Computed values

Task: estimate the DFT-r2SCAN result for ordered LaYP₀.₅Sb₀.₅Bi (P2/m).
Answer: avg. distance from La to its 6 NNs 3.163 Å and avg. distance from Y to its 6 NNs 3.161 Å